Formula, System, Method, Remark, Short lattice constant of the pseudocubic cell [Å], bpc (apc ≤ bpc ≤ cpc) [Å], Longest pseudocubic lattice constant [Å]
antipolar Pbca HfO2 co-doped with 3.12% Al on the cation sublattice and 1.56% H on the anion sublattice, "unstressed, disorder represented by a single Hf31AlO63H quasirandom cell", DFT (LDA), not checked against measurements, 4.939, 4.985, 5.162
"antipolar Hf0.5Zr0.5O2, orthorhombic, SG 61 (Pbca)", "in-plane lattice fixed to the polar phase's (101) plane at +2% biaxial strain, most stable orientation of this phase, one Hf16Zr16O64 special quasirandom structure", DFT (LDA), not checked against measurements, 4.997, 5.097, 5.222
polar Pca2₁ HfO2 containing Ca on 6.25% of cation sites together with compensating O-site vacancies on 3.12% of O sites, "in-plane lattice fixed to the polar phase's (001) plane at 0% biaxial strain, most stable orientation of this phase, one Hf30Ca2O62 special quasirandom structure", DFT-PBEsol, not checked against measurements, 5.022, 5.083, 5.238
C-doped tetragonal (P42/nmc) HfO2 with C on 1.56% of anion sites and charge-compensating O vacancies on 1.56% of O sites, fully relaxed Hf32CO62 supercell, DFT-PBEsol, "not checked against measurements; the tetragonal cell is distorted, and is tetragonal only on average", 5.064, 5.064, 5.148